Computed values

crystal; space group; functional; result
anti-Ruddlesden-Popper Sr4P2O; I4/mmm; r²SCAN; bulk modulus 54 GPa
WLiAsO6; P42nm; r²SCAN; "volumetric mass density 6.68 g/cm³; decomposition energy ΔE_d (compound minus competing phases) 77 meV/atom; cohesive energy 5.18 eV/atom"